| formula | case | method | remark | result |
|---|---|---|---|---|
| Si–H bond scission by HF(aq) in the SiH(SiH3)F–H cluster model of Si | explicit solvation by 3 further H2O, 1 mol dm⁻³ etchant, by an associative mechanism | LC-ωPBE-D3(BJ)/SMD//B3LYP-D4 | this method missed its lab check | G(reactant complex) − G(separated reactants) at 25 °C 26.9 kJ/mol; Gibbs free energy of the intermediate (adduct) relative to the separated reactants at 25 °C 31.6 kJ/mol; relative Gibbs energy of TS2 (Si-H cleavage and H transfer, 25 °C, separated reactants = 0) 61.6 kJ/mol; Gibbs free energy of the product complex relative to the separated reactants at 25 °C -59.0 kJ/mol |
| Si–O bond cleavage by aqueous OH⁻ in the low-k organosilicate cluster model Si(CH3)F2-OSiH3 | explicit solvation by 3 further H2O, 1 mol dm⁻³ etchant, by an associative mechanism | r2SCAN-D4/SMD//B3LYP-D4 | this method missed its lab check | G(reactant complex) − G(separated reactants) at 25 °C 34.0 kJ/mol; Gibbs free energy difference ΔG at 25 °C of transition state 1 (Si-O formation accompanied by H transfer) with respect to the sum of the isolated reactants 32.7 kJ/mol; Gibbs free energy of the intermediate (adduct) relative to the separated reactants at 25 °C -25.8 kJ/mol; Gibbs free energy of TS2 (Si–O bond cleavage) relative to the separated reactants at 25 °C 14.7 kJ/mol; Gibbs free energy of the product complex relative to the separated reactants at 25 °C -19.4 kJ/mol |
| H3O⁺-assisted aqueous reaction of HF with the low-k SiOCH model cluster Si(OSiH3)2(CH3)-OSiH3 that breaks the Si–O bond | extra explicit H2O: 3, etchant: 1 mol/L, preassociated, mechanism: associative | LC-ωPBE-D3(BJ)/SMD//B3LYP-D4 | this method missed its lab check | G(reactant complex) − G(separated reactants) at 25 °C 31.3 kJ/mol; free energy of TS1 with respect to the isolated reactants at 25 °C (Si–F formation with 2 H transfers) 89.2 kJ/mol; Gibbs energy change from the separated reactants to the first intermediate (adduct) at 25 °C 87.4 kJ/mol; free energy of intermediate 2 (an adduct) with respect to the isolated reactants at 25 °C 62.4 kJ/mol; Gibbs free energy of the product complex relative to the separated reactants at 25 °C 26.8 kJ/mol |
| aqueous-phase scission of the Si–Si bond in SiF3-SiF3 (a molecular model of silicon) by HF | explicit solvation by 3 further H2O, 1 mol dm⁻³ etchant, by an associative mechanism | LC-ωPBE-D3(BJ)/SMD//B3LYP-D4 | this method missed its lab check | G(reactant complex) − G(separated reactants) at 25 °C 1.9 kJ/mol; Gibbs free energy difference ΔG at 25 °C of transition state 1 (Si-F formation accompanied by H transfer) with respect to the sum of the isolated reactants 4.5 kJ/mol; Gibbs energy change from the separated reactants to the first intermediate (adduct) at 25 °C -32.0 kJ/mol; relative Gibbs energy ΔG of INT2 (bond cleaved, incoming group bound to the central atom, 25 °C, separated reactants as zero) 34.9 kJ/mol; Gibbs free energy of the product complex relative to the separated reactants at 25 °C -123.1 kJ/mol |
| the aqueous cleavage of the Si-N bond of Si(OSi(OH)3)(OH)2-NHSiH3 (a cluster model of nitride with silica on it) by HF | 3 further explicit waters, etchant at 1 mol/L, associative path | r2SCAN-D4/SMD//B3LYP-D4 | this method missed its lab check | G(reactant complex) − G(separated reactants) at 25 °C 9.1 kJ/mol |
| the aqueous cleavage of the Si-Br bond of Si(SiH3)3-Br (a cluster model of silicon after a halogen's etch) by acid hydrolysis with H3O⁺ | 6 further explicit waters, etchant at 1 mol/L, associative path | r2SCAN-D4/SMD//B3LYP-D4 | this method missed its lab check; probably too high, as the hydronium must stay beside the bond | G(reactant complex) − G(separated reactants) at 25 °C 35.7 kJ/mol; free energy of TS1 with respect to the isolated reactants at 25 °C (Si–O formation with 2 H transfers) 33.6 kJ/mol; Gibbs free energy of the intermediate (adduct) relative to the separated reactants at 25 °C 32.3 kJ/mol; Gibbs free energy of TS2 (Si–Br bond cleavage with H transfer) relative to the separated reactants at 25 °C 36.9 kJ/mol; Gibbs free energy of the product complex relative to the separated reactants at 25 °C 11.7 kJ/mol |
| Al-N bond breaking by F⁻(aq) in AlN modeled as an Al(NH2)2(NH3)-NHAl(NH2)2(NH3) cluster | microsolvated by 3 extra waters, 1 mol/L etchant, metal binds the entering ligand first | ωB97M-V/SMD//B3LYP-D4 | this method missed its lab check; includes the metal's uptake of water; the metal may hold too few waters; forms with a further bridge, which can be much lower, were left out | G(reactant complex) − G(separated reactants) at 25 °C -124.4 kJ/mol; Gibbs free energy change at 25 °C from the separated reactants to transition state 1 (Al-F bond-forming step) -61.1 kJ/mol; ΔG(INT1) at 25 °C relative to separated reactants (scissile bond intact, incoming non-water ligand coordinated to the metal) -122.7 kJ/mol; free energy of the hydrogen-transfer transition state TS2 with respect to the isolated reactants at 25 °C -86.7 kJ/mol; Gibbs free energy of the second intermediate (bond intact, new non-water ligand on the metal) relative to the separated reactants at 25 °C -104.1 kJ/mol; Gibbs energy ΔG of the Al–N bond-breaking transition state TS3 at 25 °C referenced to infinitely separated reactants -80.0 kJ/mol |
| the aqueous cleavage of the Si-N bond of Si(OH)3-NHSiH3 (a cluster model of silicon nitride) by OH⁻ | 6 further explicit waters, etchant at 1 mol/L, associative path | PBE0-D3(BJ)/SMD//B3LYP-D4 | this method missed its lab check | G(reactant complex) − G(separated reactants) at 25 °C -23.6 kJ/mol; free energy of TS1 with respect to the isolated reactants at 25 °C (Si–O formation with 2 H transfers) 41.7 kJ/mol; Gibbs energy change from the separated reactants to the first intermediate (adduct) at 25 °C 19.6 kJ/mol; free energy of the second transition state (2 hydrogen transfers) with respect to the isolated reactants at 25 °C 36.6 kJ/mol; free energy of intermediate 2 (an adduct) with respect to the isolated reactants at 25 °C 17.6 kJ/mol; Gibbs free energy of the product complex relative to the separated reactants at 25 °C -50.6 kJ/mol |